In the lab, SiO2 (amorphous) shows an electron affinity of 0.9 eV (298 K). DFT-LDA predicts that the alpha-quartz silicon dioxide (0001) surface in P3221 (5.5 Å slab) has an EA of 4.97 eV.
hybrid DFT (HSE06) gives KNaTaAsO6 in F-43m a calculated VBM–CBM gap of 3.65 eV.
DFT (PBEsol) predicts that the Hg3Zn2SeTe4 (11-20) surface in R3m (6.6 Å slab) has an EA of 4.02 eV.
AM05 gives the ScZn2Te3H (11-20) surface in P-6m2 (3.9 Å slab) an IP of 5.44 eV.